First-principles data

TM gives TiTa2C3 (C2/m) a volume of 11 Å³ per atom. SevenNet-0 (machine-learned potential) predicts that HfZr4Cu (P4/mmm, no. 123) has a volume of 21 Å³ per atom. TPSS gives Mg2Bi3As (C2) (remark: doubtful: it relaxed to a cell whose proportions differ from the given one's by over 8%) a volume of 30 Å³ per atom. HSE06+D3(BJ) gives TaWMo2S8 (P3m1, no. 156) (+0.5% biaxial strain in the (0001) plane) a volume of 17 Å³ per atom. r2SCAN gives Zn5S2Te3 (R3m, no. 160) a volume of 25 Å³ per atom. r2SCAN predicts that As2ZrO5 (Cmc21, no. 36) has a volume of 15 Å³ per atom. BEEF-vdW predicts that NbTaSi2C4 (P3m1, no. 156) has a volume of 12 Å³ per atom. r²SCAN+D3(BJ)-ATM gives Cd2SiTe4 (I-42m, no. 121) a volume of 34 Å³ per atom. HSE06 gives Zn3V2O8 (Cmce) a volume of 11 Å³ per atom. rev-vdW-DF2 predicts that SrCaBi2O6 (R3, no. 146) (-2.25% biaxial strain in the (10-10) plane) has a volume of 15 Å³ per atom. r²SCAN+D3(BJ) predicts that RbKLi2Se2 (P4mm, no. 99) (-1.5% biaxial strain in the (110) plane) has a volume of 24 Å³ per atom. r²SCAN+rVV10 gives Pd3In (Immm) a volume of 16 Å³ per atom. sX-LDA gives stannite Cu2CdSiTe4 a volume of 28 Å³ per atom. r²SCAN+rVV10+SOC gives Zr3Au2In (P4/mmm, no. 123) a volume of 20 Å³ per atom. r2SCAN predicts that GaAlBP3 (P3m1) (at 16 GPa) has a volume of 15 Å³ per atom. r2SCAN predicts that Rb2AgIrCl6 (P-3m1, no. 164) has a volume of 29 Å³ per atom. LDA predicts that AgNCO (Cmcm, no. 63) (+1.6% biaxial strain in the (010) plane) (remark: doubtful: it relaxed to a cell whose proportions differ from the given one's by over 8%) has a volume of 14 Å³ per atom. r²SCAN+D3(BJ)-ATM gives Mg2OS (Cm, no. 8) a volume of 16 Å³ per atom. PBEsol predicts that SnGe2SiS8 (P-4, no. 81) has a volume of 24 Å³ per atom. PET-MAD-S 1.6 (machine-learned potential) predicts that Zr3TiSi4 (Cm) has a volume of 17 Å³ per atom. PBEsol predicts that MgGeP2 (P-4m2, no. 115) (-1% uniaxial strain along [100]) has a volume of 22 Å³ per atom. SOGGA gives PbRe2O6 (P-31m, no. 162) (remark: doubtful) a volume of 14 Å³ per atom. HSE06 predicts that B4AsBi3 (I-42m, no. 121) has a volume of 18 Å³ per atom. LDA predicts that CaHgF4 (P4/mmm, no. 123) has a volume of 13 Å³ per atom.